formula; system; functional; remark; interlayer relaxation between cation layers 1 and 2 relative to the bulk (numbered from the positive polar surface) [%]; interlayer relaxation between cation layers 2 and 3 relative to the bulk (numbered from the positive polar surface) [%]; interlayer relaxation between cation layers 3 and 4 relative to the bulk (numbered from the positive polar surface) [%]; interlayer relaxation between cation layers 4 and 5 relative to the bulk (numbered from the positive polar surface) [%]; interlayer relaxation between cation layers 5 and 6 relative to the bulk (numbered from the positive polar surface) [%]
a free-standing (001) film of 6 cation layers cut from polar orthorhombic (Pca21) ZrO2; polar axis c, at +3% biaxial strain, with 1 × (OH⁻ added on the positive face and H⁺ added on the negative face) per 28 Å² cell; r2SCAN+rVV10; not checked against measurements; -5.6; -1.6; -1.4; 1.4; -2.5